First-principles data

## InGaZnO4 in a low-density amorphous state at 5.24 g/cm³, In atom (with a share of the trapped electrons; neighbours O at 2.10, 2.12, 2.16 and 2.27 Å; nearest metal In at 2.67 Å; 4.92 Å from the defect) at interstitial H (charge -1; as a hydroxyl; nearest metals Ga at 2.6 Å, In at 2.7 Å, In at 2.7 Å, In at 2.9 Å and Zn at 3.0 Å)
r2SCAN meta-GGA results
remark: such values missed their lab check, which had only other elements; a learned potential made the glass; metals trap two of the electrons, and in HSE06 such forms are almost never as stable as charge +1; includes a lasting rearrangement of the glass
quadrupole coupling C_Q of ¹¹⁵In: -227 MHz
field-gradient asymmetry η: 0.30

## amorphous phase of In-Ga-Zn-O with 2:1:1 cation stoichiometry, In atom (neighbours O at 2.07, 2.16, 2.22, 2.31 and 2.42 Å; H at 1.88 Å; nearest metal Zn at 3.01 Å; 1.88 Å from the defect) at an O vacancy holding two H (charge 0; as two H on metals; the missing O was bonded to 2 In and 2 Zn; nearest metals Zn at 2.0 Å, In at 2.1 Å, In at 2.2 Å, Zn at 2.5 Å and Zn at 3.4 Å)
r2SCAN meta-GGA results
remark: such values missed their lab check, which had only other elements; a learned potential made the glass
quadrupole coupling C_Q of ¹¹⁵In: 192 MHz
field-gradient asymmetry η: 0.42